Computed values

Within DFT-PBEsol, Hf0.5Zr0.5O2:(Ge,Ce) in the polar Pca2₁ phase, on 6.25% and 6.25% of cation sites respectively (zero stress, one Hf14Zr14Ge2Ce2O64 special quasirandom structure (SQS)) (remark: not checked against measurements) is found to have a lattice constant a of 5.277 Å, a lattice constant b of 5.050 Å and a lattice constant c of 5.068 Å.
perovskite BaZrO3 with 1 Bi and 1 K for Ba per 8 formula units (lowest in energy of the configurations tested, no applied stress, space group Pm, referred to pseudocubic axes a ≤ b ≤ c) was studied in r2SCAN+rVV10 (remark: not checked against measurements), where its lattice constant a equals 4.166 Å, its lattice constant b equals 4.191 Å, its lattice constant c equals 4.199 Å, its volume per formula unit equals 73.31 Å³, its mean bond angle at the anions that join octahedra equals 170.7 degrees and its largest deviation of a cell angle from 90° equals 0.3 degrees.
sphalerite-type GaN with Li and Ta occupying 8.33% and 8.33% of the cation sublattice, respectively (zero stress, one Ga40Li4Ta4N48 special quasirandom structure (SQS)) was studied in DFT-r2SCAN (remark: not checked against measurements), where its lattice constant a equals 4.533 Å.
Within DFT (LDA), layered hexagonal (held flat) AlN with Zr on 6.25% of the cation sites and compensating vacancies on 2.08% of the cation sites (clamped to the wurtzite phase's (0001) plane at +3% biaxial strain, one quasi-random Al44Zr3N48 cell) (remark: not checked against measurements) is found to have a lattice constant a of 3.228 Å and a lattice constant c of 4.246 Å.
sphalerite-type GaN with Be and Si occupying 12.5% and 12.5% of the cation sublattice, respectively (zero stress, one Ga36Be6Si6N48 special quasirandom structure (SQS)) was studied in DFT-r2SCAN (remark: not checked against measurements), where its lattice constant a equals 4.394 Å.
Within DFT-r2SCAN, vacancy-compensated Ga-doped Pca2₁ ZrO2, Ga on 12.5% of cation sites and vacancies on 3.12% of O sites ((111) thin film under 0% biaxial strain, one quasirandom Zr28Ga4O62 supercell) (remark: not checked against measurements; the polar phase is strongly distorted) is found to have a lattice constant a of 5.281 Å, a lattice constant b of 5.038 Å and a lattice constant c of 5.111 Å.
(Mg, Sn) co-doped layered hexagonal GaN with 12.5% Mg and 12.5% Sn on the cation sites, layers held flat (zero stress, one Ga36Mg6Sn6N48 special quasirandom structure (SQS)) was studied in DFT (LDA) (remark: not checked against measurements), where its lattice constant a equals 3.358 Å and its lattice constant c equals 4.639 Å.
(Ca, Sn) co-doped layered hexagonal GaN with 8.33% Ca and 8.33% Sn on the cation sites, layers held flat (zero stress, one Ga40Ca4Sn4N48 special quasirandom structure (SQS)) was studied in DFT-r2SCAN (remark: not checked against measurements), where its lattice constant a equals 3.398 Å and its lattice constant c equals 4.721 Å.
sphalerite-type Al0.75Sc0.25N with Zn and Hf occupying 8.33% and 8.33% of the cation sublattice, respectively (zero stress, one Al28Sc12Hf4Zn4N48 special quasirandom structure (SQS)) was studied in DFT-r2SCAN (remark: not checked against measurements), where its lattice constant a equals 4.561 Å.
Within r2SCAN+rVV10, a (110)-oriented BaTiO3/BaZrO3 perovskite superlattice (3 and 1 cation planes in turn, stress-free, space group Pmm2, pseudocubic axes a ≤ b) (remark: not checked against measurements) is found to have a lattice constant a of 4.013 Å, a lattice constant b of 4.013 Å, a lattice constant c of 4.146 Å, a volume per formula unit of 66.77 Å³ and a mean bond angle at the anions that join octahedra of 174.4 degrees.
layered hexagonal (held flat) Al0.67Sc0.33N with Mg on 4.17% of the cation sites and Si on 4.17% of the cation sites (stress-free, one quasi-random Al28Sc16Si2Mg2N48 cell) was studied in DFT-r2SCAN (remark: not checked against measurements), where its lattice constant a equals 3.443 Å and its lattice constant c equals 4.273 Å.
Within DFT (LDA), layered hexagonal (held flat) GaN with Sr on 12.5% of the cation sites and Ge on 12.5% of the cation sites (stress-free, one quasi-random Ga36Sr6Ge6N48 cell) (remark: not checked against measurements) is found to have a lattice constant a of 3.408 Å and a lattice constant c of 4.670 Å.
sphalerite-type ZnO with Li and Al occupying 16.7% and 16.7% of the cation sublattice, respectively (zero stress, one Zn32Li8Al8O48 special quasirandom structure (SQS)) was studied in r2SCAN+rVV10 (remark: not checked against measurements), where its lattice constant a equals 4.465 Å.
rock-salt GaN co-doped with 4.17 at.% Sr and 4.17 at.% Ge (cation basis) (zero stress, one Ga44Sr2Ge2N48 special quasirandom structure (SQS)) was studied in r2SCAN+rVV10 (remark: not checked against measurements), where its lattice constant a equals 4.262 Å.
rocksalt AlN co-doped with 4.17% Si on the cation sublattice and 4.17% C on the anion sublattice (zero stress, one Al46Si2C2N46 special quasirandom structure (SQS)) was studied in DFT-PBEsol (remark: not checked against measurements), where its lattice constant a equals 4.048 Å.
a rutile cell of 8 TiO2 formula units with 2 Ti replaced with Sc and 1 O atom removed (coherent epitaxial (101) film on MoO2, most stable of the arrangements tested, P1 structure, in the ideal rutile frame) was studied in r2SCAN+rVV10 (remark: not checked against measurements; the film keeps a shear from its dopants' order), where its lattice constant a equals 4.620 Å, its lattice constant b equals 4.851 Å and its lattice constant c equals 3.031 Å.
Within DFT-r2SCAN, vacancy-compensated Zn-doped Pca2₁ Hf0.5Zr0.5O2, Zn on 3.12% of cation sites and vacancies on 1.56% of O sites ((111) thin film under +2% biaxial strain, one quasirandom Zr16Hf15ZnO63 supercell) (remark: not checked against measurements) is found to have a lattice constant a of 5.317 Å, a lattice constant b of 5.093 Å and a lattice constant c of 5.118 Å.
Within DFT-r2SCAN, zinc blende ZnO with Zr on 4.17% of the cation sites and compensating vacancies on 4.17% of the cation sites (stress-free, one quasi-random Zn44Zr2O48 cell) (remark: not checked against measurements) is found to have a lattice constant a of 4.550 Å.
rock-salt GaN co-doped with 8.33 at.% Li and 16.7 at.% Hf (cation basis) (zero stress, one Ga36Hf8Li4N48 special quasirandom structure (SQS)) was studied in DFT-PBEsol (remark: not checked against measurements), where its lattice constant a equals 4.305 Å.
Within DFT (LDA), layered hexagonal (held flat) GaN with As on 4.17% of the anion sites (stress-free, Ga48N46As2 cell) (remark: not checked against measurements) is found to have a lattice constant a of 3.301 Å and a lattice constant c of 4.808 Å.
polar orthorhombic (Pca21) ZrO2 with Ga on 3.12% of the cation sites and V on 3.12% of the cation sites (stress-free, one quasi-random Zr30GaVO64 cell) was studied in DFT-PBEsol (remark: not checked against measurements), where its lattice constant a equals 5.271 Å, its lattice constant b equals 5.038 Å and its lattice constant c equals 5.062 Å.
zinc-blende-type Zn0.67Mg0.33O alloyed with In, with cation-site fractions of 12.5% In and 6.25% compensating vacancies (zero stress, one Zn23Mg16In6O48 special quasirandom structure (SQS)) was studied in DFT-PBEsol (remark: not checked against measurements), where its lattice constant a equals 4.582 Å.
Sc,H-codoped polar orthorhombic Hf0.5Zr0.5O2 (Pca2₁) with Sc on 6.25% of cation sites and H on 3.12% of anion sites (zero stress, one Hf15Zr15Sc2O62H2 special quasirandom structure (SQS)) was studied in DFT-PBEsol (remark: not checked against measurements), where its lattice constant a equals 5.231 Å, its lattice constant b equals 5.031 Å and its lattice constant c equals 5.059 Å.
Within DFT (LDA), polar orthorhombic (Pca21) HfO2 with Na on 6.25% of the cation sites and compensating vacancies on 4.69% of the O sites (stress-free, one quasi-random Hf30Na2O61 cell) (remark: not checked against measurements) is found to have a lattice constant a of 5.145 Å, a lattice constant b of 4.996 Å and a lattice constant c of 5.040 Å.
perovskite-phase SrHfO3 with Sn occupying 2 of the Hf sites in 8 formula units (one stress-free SQS supercell, P21/m symmetry, a_pc ≤ b_pc ≤ c_pc) was studied in DFT-PBEsol (remark: not checked against measurements), where its lattice constant a equals 4.062 Å, its lattice constant b equals 4.065 Å, its lattice constant c equals 4.066 Å, its volume per formula unit equals 67.14 Å³, its mean bond angle at the anions that join octahedra equals 156.7 degrees and its largest deviation of a cell angle from 90° equals 0.3 degrees.
rock-salt AlN co-doped with 8.33 at.% Sr and 8.33 at.% Si (cation basis) (zero stress, one Al40Sr4Si4N48 special quasirandom structure (SQS)) was studied in DFT (LDA) (remark: not checked against measurements), where its lattice constant a equals 4.138 Å.
Within DFT (LDA), (Be, Si) co-doped layered hexagonal AlN with 4.17% Be and 4.17% Si on the cation sites, layers held flat (zero stress, one Al44Be2Si2N48 special quasirandom structure (SQS)) (remark: not checked against measurements) is found to have a lattice constant a of 3.252 Å and a lattice constant c of 4.111 Å.
Within DFT-PBEsol, a rutile cell of 8 TiO2 formula units with 2 Ti replaced with Al and 1 O atom removed ((110) film held at 50% of the full epitaxial strain for a MoO2 substrate, most favorable configuration found, Cm (No. 8), ideal rutile coordinate system with a ≤ b) (remark: not checked against measurements; the film keeps a shear from its dopants' order) is found to have a lattice constant a of 4.638 Å, a lattice constant b of 4.638 Å and a lattice constant c of 2.861 Å.
B4 Zn0.67Mg0.33O with 8.33% S occupancy of the anion site (zero stress, one Zn32Mg16O44S4 special quasirandom structure (SQS)) was studied in DFT-PBEsol (remark: not checked against measurements), where its lattice constant a equals 3.287 Å and its lattice constant c equals 5.261 Å.
Within DFT (LDA), layered hexagonal (held flat) AlN with Mg on 25% of the cation sites and Zr on 25% of the cation sites, with the dopants confined to every second basal plane (no external stress, supercell composition Al24Mg12Zr12N48) (remark: not checked against measurements) is found to have a lattice constant a of 3.476 Å and a lattice constant c of 4.337 Å.
(Be, Si) co-doped layered hexagonal AlN with 8.33% Be and 8.33% Si on the cation sites, layers held flat (zero stress, one Al40Be4Si4N48 special quasirandom structure (SQS)) was studied in DFT-PBEsol (remark: not checked against measurements), where its lattice constant a equals 3.250 Å and its lattice constant c equals 4.166 Å.
Within DFT-PBEsol, rs-ZnO with 2.08% Hf and 2.08% charge-compensating vacancies on the cation sites (zero stress, one Zn46HfO48 special quasirandom structure (SQS)) (remark: not checked against measurements) is found to have a lattice constant a of 4.272 Å.